InTi₂N MAX phase | GGA-PBEsol | atomic volume 14.0 Å³ per atom
NaPtGe (space group Pnma) | r2SCAN meta-GGA | B0 89 GPa
YSeF (space group Cmcm) | HSE06 hybrid DFT | computed Eg^dir 3.83 eV | computed energy gap including spin-orbit interaction 3.32 eV
SnCdSbP (space group Cc), Ga dopant on a Sn site | a hydrogen-like model (on r2SCAN+rVV10's band mass) (remark: a hydrogen-like estimate) | trap depth of the deepest defect level, relative to the nearest band edge 0.02 eV | gallium acceptor depth relative to the valence band edge 0.02 eV